First-principles data

According to r2SCAN+D3(BJ), In5Al2As4Bi3 [R3m, No. 160] has a ΔE_f of -0.2 eV/atom.